Zr2ON2 (space group C2/m), point defect Sc_Zr by r²SCAN, against HSE06's band edges => ionization energy of the deepest defect level, measured from the nearer band edge 0.26 eV, acceptor transition level relative to the valence band maximum 0.26 eV
KZrSe2F (space group P2_1/m), point defect H_i by r²SCAN+rVV10, against HSE06's band edges => ionization energy of the deepest defect level, measured from the nearer band edge 0.38 eV, donor level below the CBM 0.38 eV, acceptor transition level relative to the valence band maximum 1.55 eV
ZnBeS2 (space group Pna21), Li on Be's site by r²SCAN, against HSE06's band edges => ionization energy of the deepest defect level, measured from the nearer band edge 0.50 eV, depth of the impurity acceptor level above the top of the valence band 0.50 eV
magnesium scandium selenide spinel, point defect H_i by r²SCAN, against HSE06's band edges => ionization energy of the deepest defect level, measured from the nearer band edge 0.51 eV, depth of the hydrogen interstitial donor level below the conduction band edge 0.51 eV, acceptor transition level relative to the valence band maximum 1.52 eV
TlGeIO6 (space group P312), point defect H_i by r²SCAN, against HSE06's band edges => ionization energy of the deepest defect level, measured from the nearer band edge 1.04 eV, depth of the hydrogen interstitial donor level below the conduction band edge 1.04 eV, acceptor transition level relative to the valence band maximum 1.96 eV
lutetium sulfide (space group Pnma), point defect H_i by r²SCAN, against HSE06's band edges => ionization energy of the deepest defect level, measured from the nearer band edge 0.33 eV, donor level below the CBM 0.33 eV, acceptor level of interstitial hydrogen above the valence-band maximum 1.15 eV
Sr4N2ICl (space group R-3m), point defect C_N by r²SCAN+rVV10, against HSE06's band edges => ionization energy of the deepest defect level, measured from the nearer band edge 0.95 eV, donor level below the CBM 1.92 eV, acceptor transition level relative to the valence band maximum 1.96 eV, classical capture barrier height in the configuration coordinate diagram 0.68 eV
Pb2SeCl2 (space group P-3m1), point defect H_i by r²SCAN+rVV10, against HSE06's band edges => ionization energy of the deepest defect level, measured from the nearer band edge 0.70 eV, donor level below the CBM 0.70 eV, acceptor transition level relative to the valence band maximum 1.49 eV
rubidium germanium iodide (space group P2_12_12_1), point defect H_i by r²SCAN+rVV10, against HSE06's band edges => ionization energy of the deepest defect level, measured from the nearer band edge 1.06 eV, donor level below the CBM 1.75 eV, acceptor level of interstitial hydrogen above the valence-band maximum 1.06 eV
Sr2P2Se6 (space group P2_1/c), point defect H_i by r²SCAN+rVV10, against HSE06's band edges => ionization energy of the deepest defect level, measured from the nearer band edge 1.58 eV, donor level below the CBM 1.59 eV, acceptor level of interstitial hydrogen above the valence-band maximum 1.58 eV
cadmium orthotellurate (space group R-3), point defect H_i by a hydrogen-like model (on r²SCAN's band mass) => ionization energy of the deepest defect level, measured from the nearer band edge 0.03 eV, donor level below the CBM 0.03 eV
anticotunnite rubidium sulfide, point defect P_S by r²SCAN+rVV10, against HSE06's band edges => ionization energy of the deepest defect level, measured from the nearer band edge 1.11 eV, donor level below the CBM 2.14 eV, dopant acceptor level above the valence band maximum 2.01 eV